SevenNet-0 (machine-learned potential) gives a neutral Sc self-interstitial in Sc2InGaO6 (R3, rhombohedral) (40-atom supercell, referenced to the pure elements) a formation enthalpy of 0.35 eV.